First-principles data

Q: What does HISS give for Y6Mg2AlIn3 [I4mm] (on the lattice of Y6Zn2AlIn3)?
A: The calculated band gap is 0.00 eV.